Computed values

With DFT-r2SCAN, we obtain for the boron–phosphorus complex (B_Si–P_Si) in α-quartz SiO2 (net spin 1 μB at charge -1 and 0 μB at charge -2, in a metastable form at charge -1) (remark: one charge is never the lowest (negative U); the pair isn't bound at some charges; one vibration describes it poorly; such values missed their lab check) a S_HR in charge state -1, from the geometry of charge state -2 of 64, a ħΩ (charge -1, -1/-2 configuration coordinate) of 39 meV, a S_HR in charge state -2, from the geometry of charge state -1 of 47, a ħΩ (charge -2, -1/-2 configuration coordinate) of 51 meV and a photoluminescence linewidth at 0 K for recombination of a valence-band hole with the defect in charge state -2 of 0.51 eV.